[RPBE] isolated N adatom on Ni(111): nearest-neighbor Ni distance at the saddle point of the minimum-barrier hop = 1.73 Å, adatom height at the transition state of the easiest hop, relative to the clean surface's outermost atom = 0.93 Å, Bader charge at the transition state of the lowest-barrier hop = -0.87 e, magnitude of the adatom's Hirshfeld spin moment at the transition state of the lowest-barrier hop = 0.01 Bohr magnetons